Calculated properties

Q: What does r2SCAN+rVV10 give for BaZnGeSe4 [Ama2] (300 K)?
A: The heat-carrier mean free path (median) is 36 nm, the median group speed of heat-conducting phonon modes is 1.6 km/s and the τ_median of heat-conducting phonons is 19 ps.

Task: estimate the r2SCAN+U result for CoSb2O6 [P-31m] (at 300 K).
Answer: heat-carrier mean free path (median) 47 nm, median group speed of heat-conducting phonon modes 3.2 km/s and τ_median of heat-conducting phonons 13 ps

Q: What does r²SCAN give for FeAl3 [P42/mnm] (at 600 K)?
A: The heat-carrier mean free path (median) is 21 nm, the median group speed of heat-conducting phonon modes is 4.4 km/s and the τ_median of heat-conducting phonons is 4.1 ps.

Q: What does r²SCAN give for Li2PdP2O7 [Imma] (600 K)?
A: The heat-carrier mean free path (median) is 14 nm, the median group speed of heat-conducting phonon modes is 2.4 km/s and the τ_median of heat-conducting phonons is 4.5 ps.

Q: What does r²SCAN give for In2RhS4 [Imma] (300 K)?
A: The heat-carrier mean free path (median) is 58 nm, the median group speed of heat-conducting phonon modes is 2.1 km/s and the τ_median of heat-conducting phonons is 22 ps.

Q: What does r²SCAN give for BaMnSi2S6 [C2/c] (600 K)?
A: The heat-carrier mean free path (median) is 6.4 nm, the median group speed of heat-conducting phonon modes is 2.3 km/s and the τ_median of heat-conducting phonons is 3.2 ps.

Q: What does r2SCAN+rVV10 give for CuInTe2 [I-42d] (300 K)?
A: The heat-carrier mean free path (median) is 130 nm, the median group speed of heat-conducting phonon modes is 1.8 km/s and the τ_median of heat-conducting phonons is 77 ps.

Q: What does r²SCAN give for Ba3Er2Cu2PtO10 [C2/m] (600 K)?
A: The heat-carrier mean free path (median) is 17 nm, the median group speed of heat-conducting phonon modes is 2.4 km/s and the τ_median of heat-conducting phonons is 5.5 ps.

Task: estimate the r²SCAN result for Ba2NdAlO5 [P21] (300 K).
Answer: heat-carrier mean free path (median) 1.1 nm, median group speed of heat-conducting phonon modes 1.7 km/s and τ_median of heat-conducting phonons 1.1 ps

Q: What does r2SCAN+U give for NiTi3V2(PO4)6 [R3] (at 300 K)?
A: The heat-carrier mean free path (median) is 59 nm, the median group speed of heat-conducting phonon modes is 4.1 km/s and the τ_median of heat-conducting phonons is 11 ps.

Task: estimate the r²SCAN result for Gd3NbO7 [Pnma] (at 300 K).
Answer: heat-carrier mean free path (median) 12 nm, median group speed of heat-conducting phonon modes 2.5 km/s and τ_median of heat-conducting phonons 5.6 ps

Q: What does r²SCAN give for wurtzite BeSe (600 K)?
A: The heat-carrier mean free path (median) is 56 nm, the median group speed of heat-conducting phonon modes is 2.9 km/s and the τ_median of heat-conducting phonons is 21 ps.

Task: estimate the r²SCAN result for LaAcO2Te [I4mm] (300 K).
Answer: heat-carrier mean free path (median) 28 nm, median group speed of heat-conducting phonon modes 2.0 km/s and τ_median of heat-conducting phonons 14 ps

Task: estimate the r²SCAN result for Cu2AlBS4 [I-4] (300 K).
Answer: heat-carrier mean free path (median) 180 nm, median group speed of heat-conducting phonon modes 3.3 km/s and τ_median of heat-conducting phonons 52 ps

Q: What does r²SCAN give for SiC [P3m1] (at 600 K)?
A: The heat-carrier mean free path (median) is 140 nm, the median group speed of heat-conducting phonon modes is 6.9 km/s and the τ_median of heat-conducting phonons is 19 ps.

Task: estimate the r2SCAN+rVV10 result for Sr2ZnSbP [Cmc21] (600 K).
Answer: heat-carrier mean free path (median) 13 nm, median group speed of heat-conducting phonon modes 2.1 km/s and τ_median of heat-conducting phonons 5.9 ps